Relaxed structures from a DFT study of an N vacancy near the interface of Si3N4 on the polar faces of GaN

They can include metastable forms and reference structures, such as a clean host or a free molecule. Learned potentials proposed many of the starting structures, and made any amorphous part.

A periodic cell (Ga75H21N145Si50, net moment 1 μB), relaxed in r2SCAN:
291
Lattice="11.4786 0 0 -0.4415 11.4701 0 -0.2932 -0.2245 23.9293" pbc="T T T"
H 7.377 10.476 0.092
N 10.196 1.247 0.47
N 0.067 6.65 0.503
N 9.216 4.441 0.699
N 6.13 4.995 0.739
N 3.872 2.724 0.833
N 3.089 5.802 0.843
N 2.238 8.911 0.824
N 10.601 9.667 0.796
N 1.743 0.47 0.898
N 7.064 2.035 0.906
N 0.783 3.59 0.851
N 8.344 7.384 0.929
N 5.317 8.122 0.909
N 4.455 11.221 0.946
N 7.513 10.451 1.088
Ga 8.814 2.554 1.307
Ga 1.862 7.15 1.284
Ga 10.188 7.873 1.34
Ga 0.964 10.165 1.346
Ga 0.455 1.697 1.394
Ga 10.998 4.932 1.422
Ga 7.859 5.593 1.449
Ga 4.767 6.318 1.41
Ga 3.914 9.398 1.435
Ga 9.331 10.994 1.384
Ga 3.423 0.919 1.524
Ga 5.713 3.21 1.452
Ga 2.613 4.127 1.461
Ga 6.669 0.34 1.634
Ga 7.04 8.655 1.57
N 8.846 2.541 3.315
N 10.999 4.87 3.341
N 1.727 7.109 3.344
N 10.143 7.877 3.308
N 9.275 10.97 3.349
N 0.388 1.777 3.364
N 5.68 3.295 3.401
N 2.603 4.031 3.405
N 7.898 5.578 3.373
N 4.846 6.353 3.382
N 3.972 9.414 3.418
N 0.848 10.165 3.381
N 6.61 0.244 3.533
N 3.513 0.987 3.462
N 7.048 8.649 3.477
Ga 1.712 0.472 4
Ga 10.136 1.27 4.03
Ga 7.059 2.058 4.016
Ga 0.834 3.547 4
Ga 9.247 4.313 3.99
Ga 6.125 5.074 4.027
Ga 3.047 5.846 3.97
Ga -0.004 6.641 4.008
Ga 8.39 7.365 4.01
Ga 5.259 8.129 4.049
Ga 2.171 8.894 3.969
Ga 10.591 9.671 3.988
Ga 3.924 2.771 4.055
Ga 7.521 10.444 4.06
Ga 4.384 11.181 4.082
N 9.237 4.308 5.944
N 3.044 5.832 5.947
N 1.71 0.488 5.982
N 10.117 1.252 5.99
N 7.033 2.03 5.975
N 3.923 2.777 6.003
N 0.83 3.541 5.961
N 6.136 5.064 5.969
N -0.046 6.611 5.964
N 8.368 7.37 5.957
N 5.253 8.123 5.994
N 2.158 8.904 5.957
N 10.555 9.67 5.954
N 7.488 10.436 6.002
N 4.369 11.192 6.03
Ga 6.585 0.237 6.608
Ga 3.467 0.994 6.628
Ga 0.407 1.76 6.633
Ga 8.791 2.527 6.604
Ga 5.691 3.281 6.606
Ga 2.594 4.058 6.6
Ga 11.003 4.822 6.588
Ga 7.905 5.585 6.562
Ga 4.801 6.333 6.592
Ga 1.734 7.121 6.574
Ga 10.125 7.902 6.601
Ga 7.026 8.643 6.581
Ga 3.913 9.396 6.602
Ga 0.84 10.172 6.613
Ga 9.25 10.933 6.629
N 10.999 4.814 8.544
N 7.888 5.592 8.501
N 4.795 6.314 8.544
N 1.722 7.114 8.526
N 7.007 8.647 8.526
N 6.56 0.216 8.574
N 3.456 0.993 8.592
N 0.4 1.75 8.611
N 8.769 2.519 8.557
N 5.675 3.262 8.558
N 2.583 4.043 8.562
N 10.115 7.928 8.556
N 3.901 9.381 8.551
N 0.829 10.174 8.599
N 9.229 10.93 8.588
Ga 9.211 4.327 9.121
Ga 6.135 5.046 9.146
Ga -0.047 6.625 9.129
Ga 8.342 7.378 9.121
Ga 5.241 8.108 9.129
Ga 10.097 1.248 9.198
Ga 6.998 1.999 9.191
Ga 3.903 2.778 9.21
Ga 0.837 3.538 9.234
Ga 3.016 5.828 9.181
Ga 2.143 8.88 9.21
Ga 7.455 10.416 9.183
Ga 4.329 11.162 9.166
Ga 1.717 0.465 9.283
Ga 10.559 9.698 9.283
N 9.185 4.357 11.044
N 8.337 7.398 11.039
N 10.06 1.254 11.14
N 6.136 5.009 11.096
N 2.996 5.82 11.128
N -0.073 6.652 11.052
N 5.24 8.073 11.069
N 4.275 11.11 11.113
N 6.981 1.969 11.164
N 3.892 2.781 11.176
N 0.814 3.542 11.232
N 2.14 8.846 11.171
N 7.429 10.406 11.153
N 1.726 0.449 11.291
N 10.554 9.759 11.325
Ga 10.946 4.883 11.633
Ga 6.48 0.157 11.716
Ga 8.765 2.578 11.676
Ga 7.861 5.642 11.7
Ga 4.788 6.278 11.669
Ga 10.081 7.916 11.732
Ga 6.989 8.607 11.7
Ga 3.921 9.296 11.741
Ga 3.506 0.989 11.821
Ga 0.343 1.73 11.85
Ga 5.67 3.247 11.767
Ga 1.663 7.063 11.795
Ga 2.582 4.075 11.896
Ga 9.12 11.01 11.861
Ga 0.926 10.112 12.002
H 0.179 1.532 13.384
N 6.067 -0.071 13.543
H 3.932 1.191 13.465
N 8.908 2.956 13.527
N 10.755 5.195 13.562
N 8.042 5.784 13.623
N 4.981 6.131 13.564
N 9.962 7.82 13.633
N 6.954 8.31 13.597
N 1.368 7.112 13.718
N 4.026 8.683 13.737
N 5.544 3.171 13.841
N 2.903 4.29 13.773
N 8.966 -0.01 13.936
N 1.555 9.8 13.942
H -0.054 4.529 13.977
H 6.509 3.408 14.094
Si 9.11 4.575 14.058
Si 8.359 7.422 14.143
H 4.217 9.624 14.114
Si -0.252 6.821 14.238
Si 5.463 7.628 14.177
Si 4.506 4.684 14.296
H 0.406 2.655 14.399
Si 5.478 1.297 14.481
Si 2.354 8.308 14.463
H 9.278 10.973 14.477
Si 6.905 11.173 14.643
Si 8.771 1.71 14.668
N 0.514 3.378 15.119
N 7.179 1.384 15.237
Si 2.138 3.889 15.238
Si 0.844 10.569 15.218
N 1.466 0.781 15.466
N 10.617 10.622 15.62
N 9.161 4.312 15.724
N 3.342 2.711 15.795
N 4.591 0.448 15.89
N 10.03 1.815 15.873
N 5.652 7.662 15.892
N 8.403 7.837 15.858
N 4.629 4.875 16.019
N -0.426 6.733 15.98
N 6.551 10.226 16.019
Si 10.567 3.427 16.129
Si -0.17 0.775 16.232
Si 2.964 1.151 16.224
N 2.755 7.953 16.151
H 9.024 5.099 16.343
N 1.916 5.177 16.428
Si 6.985 8.598 16.45
H 6.561 2.178 16.771
Si 4.561 3.366 16.83
N 1.217 9.966 16.846
Si 9.767 7.533 16.851
Si 4.326 7.879 16.891
Si 5.12 10.841 16.926
Si 0.444 5.683 17.126
Si 3.412 5.342 17.213
Si -0.43 10.163 17.248
N 5.904 2.578 17.469
N 4.149 9.529 17.494
N 11.031 4.138 17.582
Si 2.421 9.079 17.555
H 6.808 6.001 17.791
N 10.196 8.884 17.845
N -0.211 0.282 17.941
N 2.55 1.258 17.875
N 9.398 6.382 18.053
N 4.067 6.632 18.109
H 1.876 0.591 18.225
N 3.582 3.893 18.17
N 6.958 8.776 18.176
N 6.468 0.116 18.364
H 8.911 2.07 18.367
N 0.563 6.657 18.541
Si 7.936 5.938 18.737
Si 5.951 1.681 18.927
Si 2.802 2.58 18.898
Si 7.176 10.38 18.937
Si 10.054 3.821 19.034
N 9.629 2.142 19.089
N 2.019 8.711 19.231
N 8.378 4.407 19.328
Si 10.333 0.613 19.405
Si 10.562 6.433 19.369
N 8.821 10.663 19.435
Si 9.979 9.251 19.518
Si 6.481 8.024 19.705
N 4.232 1.902 19.814
Si 4.253 6.15 19.825
Si 1.563 7.185 19.874
N 1.566 2.969 20.041
N 10.972 4.865 20.048
N 5.415 4.789 20.154
N 2.549 5.782 20.225
N 7.489 6.772 20.209
N -0.131 9.964 20.219
N 6.552 2.488 20.32
N 9.857 7.731 20.259
N 4.902 7.732 20.369
N 6.549 9.664 20.381
Si 1.674 10.003 20.426
N 3.684 10.399 20.373
N 2.093 0.314 20.512
Si 7.151 4.1 20.459
Si 1.189 4.592 20.608
Si 4.982 3.21 20.737
Si 3.747 0.473 20.812
H -0.453 10.604 20.946
Si 4.856 9.403 20.968
N 10.945 0.942 21.121
Si 1.113 1.55 21.085
N 0.647 7.274 21.441
Si 8.709 7.289 21.444
H 0.167 8.172 21.432
H 1.798 9.462 21.789
Si 7.279 9.988 21.967
N 8.367 0.176 22.226
N 7.353 4.311 22.191
N 4.505 3.499 22.347
N 0.796 4.784 22.306
N 9.565 5.972 22.322
N 8.203 8.64 22.304
N 4.066 0.842 22.44
Si 9.803 1.226 22.537
N 10.111 3.01 22.541
H 5.367 6.036 22.502
N 5.493 9.96 22.508
N 1.649 2.235 22.58
Si -0.14 6.205 22.628
H 7.582 0.671 22.689
Si 8.977 4.375 22.859
Si 5.746 4.68 22.931
Si 3.389 2.325 23.063
Si 0.379 3.331 23.068
Si 5.212 -0.138 23.286
H 10.254 9.444 23.705
H 7.989 7.325 23.849
H 5.064 7.961 23.822

A periodic cell (Ga75H21N145Si50, charge +1), relaxed in r2SCAN:
291
Lattice="11.4786 0 0 -0.4415 11.4701 0 -0.2932 -0.2245 23.9293" pbc="T T T"
N 10.243 1.182 0.466
N 0.068 6.517 0.621
N 9.232 4.343 0.71
N 6.157 4.898 0.748
N 7.074 1.909 0.776
N 3.917 2.628 0.82
N 10.608 9.565 0.808
N 1.774 0.367 0.875
N 0.829 3.482 0.877
N 3.107 5.714 0.861
N 8.354 7.291 0.911
N 5.316 8.016 0.927
N 2.227 8.797 0.868
N 7.483 10.344 0.879
N 4.397 11.114 0.94
Ga 8.808 2.446 1.275
Ga 9.298 10.905 1.313
Ga 0.473 1.602 1.404
Ga 5.76 3.095 1.425
Ga 4.797 6.21 1.421
Ga 1.838 6.965 1.393
Ga 10.184 7.775 1.378
Ga 0.901 10.118 1.416
Ga 6.657 0.228 1.478
Ga 2.652 4.024 1.47
Ga 11.003 4.786 1.469
Ga 7.876 5.498 1.463
Ga 7.05 8.575 1.52
Ga 3.976 9.275 1.53
Ga 3.415 0.882 1.568
N 8.839 2.465 3.281
N 10.141 7.801 3.325
N 9.258 10.896 3.288
N 6.602 0.154 3.411
N 0.402 1.69 3.365
N 5.7 3.21 3.373
N 2.618 3.956 3.411
N 11.008 4.778 3.373
N 7.907 5.507 3.377
N 4.854 6.272 3.389
N 1.733 7.045 3.368
N 7.049 8.583 3.431
N 3.949 9.329 3.442
N 0.856 10.082 3.384
N 3.513 0.919 3.476
Ga 1.715 0.402 4.034
Ga 10.129 1.194 4.004
Ga 7.06 1.957 3.986
Ga 0.85 3.463 4.02
Ga 9.244 4.23 4.001
Ga 6.138 4.989 4.029
Ga 3.065 5.766 3.997
Ga -0.015 6.559 4.03
Ga 8.381 7.298 4.016
Ga 2.161 8.821 4.043
Ga 10.567 9.605 3.984
Ga 7.508 10.379 4.023
Ga 3.947 2.709 4.066
Ga 5.277 8.045 4.055
Ga 4.401 11.118 4.073
N 7.032 1.966 5.944
N 9.234 4.254 5.945
N 10.55 9.627 5.94
N 1.71 0.434 5.99
N 10.115 1.202 5.963
N 3.93 2.728 6.002
N 0.835 3.489 5.967
N 6.138 5.009 5.966
N 3.045 5.783 5.954
N -0.046 6.562 5.969
N 8.362 7.323 5.953
N 5.257 8.073 5.987
N 2.153 8.854 5.984
N 7.482 10.39 5.966
N 4.376 11.141 6.009
Ga 6.588 0.187 6.612
Ga 3.474 0.946 6.631
Ga 0.399 1.714 6.637
Ga 8.786 2.474 6.599
Ga 5.7 3.226 6.61
Ga 2.599 4.007 6.617
Ga 11.001 4.771 6.599
Ga 7.903 5.538 6.571
Ga 4.806 6.282 6.602
Ga 1.731 7.063 6.599
Ga 10.119 7.858 6.604
Ga 7.027 8.603 6.585
Ga 3.922 9.351 6.611
Ga 0.827 10.127 6.635
Ga 9.239 10.891 6.622
N 8.764 2.497 8.547
N 10.996 4.793 8.548
N 7.884 5.571 8.505
N 4.793 6.291 8.546
N 1.716 7.082 8.534
N 7.005 8.626 8.523
N 3.903 9.358 8.546
N 6.558 0.192 8.568
N 3.457 0.967 8.582
N 0.393 1.73 8.604
N 5.677 3.236 8.556
N 2.583 4.018 8.568
N 10.109 7.904 8.55
N 0.82 10.148 8.601
N 9.221 10.91 8.576
Ga 9.207 4.305 9.128
Ga -0.056 6.607 9.145
Ga 8.339 7.359 9.133
Ga 5.242 8.086 9.138
Ga 10.09 1.229 9.201
Ga 6.999 1.976 9.199
Ga 3.903 2.753 9.217
Ga 0.833 3.52 9.244
Ga 6.132 5.023 9.157
Ga 3.016 5.805 9.197
Ga 2.143 8.854 9.205
Ga 7.45 10.395 9.194
Ga 4.327 11.14 9.176
Ga 1.713 0.45 9.277
Ga 10.544 9.676 9.288
N 9.182 4.364 11.048
N 10.052 1.265 11.138
N 6.126 5.009 11.104
N 2.993 5.825 11.139
N -0.084 6.662 11.065
N 8.331 7.402 11.05
N 5.239 8.074 11.07
N 2.141 8.84 11.148
N 4.271 11.11 11.115
N 6.98 1.97 11.168
N 3.886 2.778 11.175
N 0.81 3.552 11.238
N 7.422 10.407 11.158
N 1.716 0.462 11.261
N 10.536 9.759 11.316
Ga 10.94 4.892 11.649
Ga 6.473 0.159 11.725
Ga 8.76 2.59 11.69
Ga 7.852 5.646 11.71
Ga 4.785 6.288 11.688
Ga 6.982 8.609 11.718
Ga 3.914 9.299 11.739
Ga 3.493 0.985 11.838
Ga 0.338 1.737 11.845
Ga 5.661 3.245 11.766
Ga 1.656 7.072 11.805
Ga 10.068 7.923 11.766
Ga 2.584 4.078 11.903
Ga 0.919 10.122 11.944
Ga 9.11 11.025 11.869
H 3.877 1.188 13.45
H 0.175 1.567 13.383
N 8.894 3.01 13.538
N 6.074 -0.031 13.557
N 10.749 5.242 13.579
N 8.023 5.813 13.628
N 4.982 6.172 13.581
N 6.939 8.347 13.621
N 1.353 7.175 13.727
N 9.939 7.851 13.682
N 4.012 8.734 13.732
N 5.549 3.189 13.844
N 2.911 4.332 13.777
N 1.527 9.883 13.835
N 8.963 0.057 13.908
H -0.06 4.577 13.997
H 6.518 3.438 14.076
Si 9.103 4.624 14.077
H 4.216 9.678 14.096
Si 8.326 7.444 14.178
Si 5.444 7.674 14.214
Si 4.517 4.72 14.304
Si -0.252 6.864 14.272
H 0.399 2.733 14.424
Si 2.325 8.398 14.449
Si 5.528 1.343 14.5
H 9.292 11.053 14.468
Si 6.931 11.194 14.64
Si 8.775 1.764 14.675
N 0.519 3.455 15.14
Si 0.744 10.668 15.059
Si 2.146 3.951 15.244
N 7.197 1.411 15.257
N 1.445 0.854 15.44
N 10.517 10.762 15.502
N 9.172 4.401 15.75
N 3.344 2.769 15.803
N 4.624 0.535 15.891
N 10.021 1.93 15.895
N 5.613 7.706 15.933
N 8.351 7.8 15.914
N 4.664 4.905 16.027
N -0.39 6.79 16.034
N 6.608 10.248 16.028
N 2.714 8.083 16.136
Si -0.194 0.868 16.204
Si 2.963 1.203 16.191
Si 10.585 3.54 16.165
N 1.956 5.25 16.43
H 8.969 5.174 16.365
Si 6.953 8.611 16.54
N 1.069 9.961 16.593
H 6.609 2.243 16.757
Si 4.59 3.396 16.83
Si 9.744 7.525 16.863
Si 4.255 7.953 16.905
Si 5.194 10.915 16.9
Si -0.53 10.198 17.095
Si 3.447 5.374 17.213
Si 0.548 5.814 17.195
Si 2.404 9.415 17.41
N 4.165 9.642 17.373
N 5.949 2.626 17.463
N 11.089 4.228 17.626
N 2.532 1.278 17.849
N 10.103 8.949 17.768
N 11.195 0.276 17.891
H 6.877 6.081 17.956
H 1.751 0.699 18.132
N 9.475 6.422 18.13
N 4.021 6.674 18.122
N 3.61 3.922 18.182
N 6.899 8.818 18.292
N 6.556 0.16 18.351
H 9.107 2.068 18.369
N 0.742 6.832 18.676
Si 6.023 1.706 18.901
Si 2.847 2.582 18.889
Si 8.017 6.033 18.886
Si 10.143 3.857 19.09
Si 7.094 10.374 19.056
N 9.751 2.159 19.159
N 8.476 4.467 19.419
Si 10.71 6.45 19.38
Si 10.454 0.61 19.465
Si 10.142 9.199 19.453
Si 1.912 10.052 19.661
N 8.906 10.598 19.709
N 4.301 1.907 19.771
Si 4.311 6.091 19.797
N 0.1 9.946 19.894
Si 6.489 8.146 19.955
N 3.892 10.454 20.028
N 1.63 2.91 20.068
N -0.376 4.897 20.082
N 5.496 4.762 20.151
N 6.629 2.465 20.311
Si 1.655 7.102 20.284
N 10.079 7.731 20.289
N 2.629 5.673 20.369
N 7.608 6.909 20.352
N 4.94 7.619 20.394
N 2.4 8.565 20.426
N 2.211 0.231 20.469
Si 7.224 4.065 20.477
N 6.684 9.754 20.614
Si 3.875 0.411 20.684
Si 5.052 3.185 20.715
Si 1.28 4.516 20.674
H -0.025 10.353 20.819
Si 3.982 8.994 20.913
Si 1.245 1.458 21.082
N 11.086 0.877 21.154
Si 8.136 10.166 21.433
Si 8.918 7.343 21.475
N 0.697 7.201 21.791
H 0.332 8.146 21.786
N 8.571 0.295 22.106
N 7.402 4.252 22.212
N 4.575 3.411 22.337
N 8.698 8.832 22.263
N 4.15 0.742 22.38
N 0.855 4.704 22.37
N 9.606 5.936 22.388
Si 9.943 1.255 22.539
H 5.396 5.959 22.522
H 7.735 0.57 22.624
N 1.742 2.147 22.591
N 10.201 2.993 22.553
N 4.192 9.299 22.565
Si -0.132 6.078 22.769
Si 9.014 4.327 22.876
Si 5.795 4.606 22.936
Si 3.475 2.237 23.043
Si 0.466 3.246 23.092
Si 4.002 10.766 23.189
H 10.216 9.306 23.715
H 8.031 7.14 23.826
H 4.94 7.938 23.84
H 2.021 8.56 23.778
H 7.163 10.013 23.795

A periodic cell (Ga75H21N145Si50, charge +1), relaxed in r2SCAN:
291
Lattice="11.4786 0 0 -0.4415 11.4701 0 -0.2932 -0.2245 23.9293" pbc="T T T"
N 10.242 1.249 0.469
N 0.106 6.627 0.524
N 9.241 4.415 0.703
N 7.081 1.967 0.786
N 3.91 2.695 0.835
N 6.161 4.952 0.751
N 10.62 9.642 0.793
N 1.778 0.443 0.882
N 0.832 3.572 0.86
N 3.12 5.78 0.851
N 8.366 7.354 0.904
N 2.251 8.882 0.851
N 7.491 10.404 0.898
N 5.333 8.067 0.956
N 4.416 11.211 1.003
Ga 8.815 2.518 1.278
Ga 10.204 7.842 1.337
Ga 9.306 10.968 1.314
Ga 0.477 1.683 1.394
Ga 5.761 3.15 1.429
Ga 11.016 4.888 1.429
Ga 4.806 6.265 1.429
Ga 1.853 7.043 1.361
Ga 0.913 10.19 1.41
Ga 6.682 0.294 1.521
Ga 2.653 4.097 1.47
Ga 7.882 5.56 1.455
Ga 7.066 8.633 1.535
Ga 3.999 9.347 1.528
Ga 3.414 0.953 1.589
N 8.845 2.515 3.282
N 11.016 4.84 3.345
N 1.741 7.099 3.347
N 10.153 7.849 3.299
N 9.268 10.944 3.29
N 6.617 0.203 3.444
N 0.405 1.746 3.358
N 5.704 3.254 3.379
N 2.623 4.009 3.41
N 7.913 5.555 3.371
N 4.86 6.316 3.396
N 7.061 8.629 3.444
N 3.959 9.378 3.446
N 0.864 10.133 3.379
N 3.515 0.969 3.496
Ga 1.716 0.452 4.035
Ga 10.136 1.241 4.003
Ga 7.069 2.008 3.999
Ga 0.851 3.518 4.008
Ga 9.256 4.282 3.988
Ga 6.145 5.033 4.029
Ga 3.066 5.817 3.993
Ga -0.005 6.612 4.017
Ga 8.396 7.342 4.009
Ga 2.169 8.869 4.036
Ga 10.577 9.648 3.976
Ga 7.523 10.422 4.036
Ga 3.949 2.759 4.071
Ga 5.285 8.089 4.056
Ga 4.406 11.164 4.081
N 9.242 4.282 5.935
N 8.371 7.349 5.949
N 10.557 9.653 5.936
N 1.712 0.463 5.992
N 10.12 1.229 5.963
N 7.037 1.996 5.954
N 3.933 2.758 6.008
N 0.837 3.518 5.961
N 6.144 5.036 5.966
N 3.046 5.814 5.953
N -0.04 6.591 5.961
N 5.261 8.101 5.99
N 2.158 8.883 5.981
N 7.49 10.416 5.977
N 4.379 11.169 6.018
Ga 6.594 0.213 6.615
Ga 3.476 0.972 6.634
Ga 0.403 1.741 6.638
Ga 8.794 2.501 6.599
Ga 5.704 3.254 6.613
Ga 2.599 4.036 6.613
Ga 11.004 4.799 6.593
Ga 7.911 5.562 6.566
Ga 4.811 6.308 6.599
Ga 1.734 7.093 6.598
Ga 10.126 7.884 6.601
Ga 7.034 8.626 6.584
Ga 3.925 9.376 6.614
Ga 0.832 10.153 6.635
Ga 9.249 10.915 6.623
N 8.768 2.502 8.549
N 10.996 4.799 8.543
N 7.889 5.576 8.5
N 4.796 6.297 8.544
N 1.718 7.095 8.537
N 7.008 8.632 8.523
N 6.561 0.199 8.571
N 3.458 0.974 8.588
N 0.397 1.734 8.608
N 5.68 3.244 8.559
N 2.582 4.025 8.566
N 10.113 7.913 8.55
N 3.902 9.364 8.552
N 0.824 10.156 8.605
N 9.227 10.914 8.579
Ga 9.207 4.31 9.129
Ga -0.055 6.61 9.14
Ga 8.342 7.362 9.128
Ga 5.244 8.092 9.136
Ga 10.093 1.232 9.203
Ga 7.001 1.981 9.2
Ga 3.905 2.76 9.215
Ga 0.833 3.523 9.241
Ga 6.137 5.029 9.156
Ga 3.018 5.81 9.19
Ga 2.143 8.864 9.219
Ga 7.455 10.4 9.191
Ga 4.33 11.146 9.175
Ga 1.716 0.451 9.287
Ga 10.552 9.682 9.293
N 8.331 7.387 11.044
N 10.053 1.244 11.142
N 9.175 4.348 11.051
N 6.13 4.998 11.103
N 2.991 5.81 11.132
N -0.088 6.643 11.059
N 5.239 8.062 11.069
N 4.273 11.099 11.116
N 6.979 1.955 11.169
N 3.888 2.767 11.174
N 0.805 3.533 11.234
N 2.137 8.833 11.172
N 7.425 10.394 11.156
N 1.721 0.439 11.283
N 10.545 9.746 11.327
Ga 10.935 4.872 11.646
Ga 6.476 0.143 11.728
Ga 8.76 2.569 11.69
Ga 7.853 5.637 11.719
Ga 4.783 6.271 11.679
Ga 6.985 8.596 11.711
Ga 3.92 9.286 11.745
Ga 3.5 0.976 11.829
Ga 5.665 3.233 11.771
Ga 1.651 7.05 11.795
Ga 10.067 7.907 11.754
Ga 0.338 1.718 11.85
Ga 2.576 4.061 11.894
Ga 9.112 11.001 11.872
Ga 0.919 10.103 11.997
H 0.179 1.514 13.385
H 3.908 1.169 13.462
N 8.901 2.954 13.541
N 6.06 -0.087 13.555
N 10.735 5.196 13.573
N 8.026 5.793 13.644
N 4.971 6.134 13.572
N 6.944 8.319 13.609
N 1.344 7.113 13.712
N 9.94 7.828 13.66
N 4.018 8.684 13.735
N 5.535 3.157 13.841
N 2.893 4.276 13.767
N 8.957 -0.016 13.94
N 1.533 9.806 13.931
H -0.074 4.53 13.99
H 6.5 3.397 14.096
Si 9.089 4.578 14.076
H 4.204 9.626 14.112
Si 8.337 7.435 14.183
Si 5.461 7.63 14.196
Si 4.497 4.678 14.289
Si -0.272 6.822 14.25
H 0.372 2.649 14.401
Si 2.342 8.306 14.442
Si 5.483 1.286 14.492
H 9.269 10.969 14.485
Si 8.757 1.701 14.677
Si 6.9 11.148 14.657
N 0.49 3.372 15.119
N 7.171 1.369 15.244
Si 2.122 3.869 15.228
Si 0.807 10.579 15.198
N 1.435 0.786 15.488
N 10.58 10.63 15.628
N 9.139 4.31 15.739
N 3.325 2.701 15.8
N 4.588 0.456 15.897
N 10.005 1.811 15.904
N 5.66 7.652 15.912
N 8.379 7.862 15.912
N 4.626 4.862 16.006
N -0.445 6.727 15.997
N 6.55 10.217 16.047
Si 10.545 3.426 16.136
N 2.743 7.921 16.113
Si 2.953 1.142 16.229
Si -0.197 0.774 16.258
H 8.975 5.079 16.378
N 1.908 5.155 16.413
Si 6.955 8.603 16.552
H 6.573 2.182 16.761
Si 4.565 3.356 16.817
N 1.183 9.962 16.806
Si 9.747 7.522 16.88
Si 4.318 7.861 16.885
Si 5.117 10.838 16.929
Si 0.447 5.665 17.114
Si 3.406 5.33 17.192
Si -0.455 10.147 17.237
N 4.117 9.527 17.415
N 5.918 2.585 17.46
Si 2.405 9.063 17.454
N 11.012 4.125 17.594
N 2.548 1.249 17.885
N 10.184 8.889 17.883
N 11.204 0.237 17.985
H 6.755 6.079 17.956
N 9.358 6.378 18.075
N 4.058 6.611 18.088
N 3.593 3.891 18.162
H 1.944 0.543 18.277
H 8.983 2.019 18.337
N 6.852 8.804 18.306
N 6.494 0.13 18.369
N 0.573 6.612 18.536
Si 5.98 1.693 18.917
Si 2.827 2.578 18.89
Si 7.903 6.05 18.871
N 9.616 2.131 19.132
Si 10.043 3.815 19.058
N 2.012 8.661 19.091
Si 7.057 10.361 19.063
Si 10.581 6.35 19.33
N 8.4 4.485 19.403
Si 10.378 0.636 19.482
Si 10.132 9.175 19.575
N 8.889 10.596 19.736
N 4.265 1.919 19.8
Si 4.257 6.119 19.796
Si 1.586 7.172 19.859
Si 6.361 8.175 19.993
N 1.617 2.941 20.06
N 11.002 4.821 20.069
N 3.864 10.464 20.107
N 5.445 4.789 20.166
N 2.554 5.751 20.201
N 9.983 7.642 20.241
N 6.583 2.485 20.318
N 0.015 9.874 20.329
Si 1.825 9.927 20.342
N 7.488 6.921 20.359
N 4.763 7.686 20.422
Si 7.179 4.084 20.488
N 2.172 0.254 20.566
Si 1.229 4.571 20.602
N 6.65 9.771 20.624
Si 3.853 0.44 20.715
Si 5.012 3.212 20.728
H -0.29 10.594 20.982
N 11.044 0.953 21.144
Si 1.213 1.524 21.101
Si 3.859 9.086 21.12
Si 8.102 10.182 21.441
N 0.737 7.283 21.505
Si 8.846 7.338 21.458
H 0.264 8.185 21.497
N 8.563 0.316 22.126
N 7.395 4.293 22.214
N 8.685 8.838 22.239
N 0.87 4.783 22.31
N 4.131 0.803 22.412
N 4.554 3.464 22.352
N 9.617 5.981 22.356
H 5.394 6.01 22.526
H 7.728 0.587 22.648
Si 9.922 1.312 22.551
N 1.72 2.222 22.599
N 10.2 3.053 22.555
Si -0.079 6.194 22.631
N 4.421 9.415 22.679
Si 9.022 4.386 22.865
Si 5.786 4.655 22.939
Si 3.452 2.296 23.061
Si 0.462 3.341 23.074
Si 4.11 10.883 23.252
H 10.244 9.386 23.699
H 8.026 7.219 23.82
H 2.035 8.666 23.759
H 7.133 10.084 23.816
H 4.98 8.006 23.87
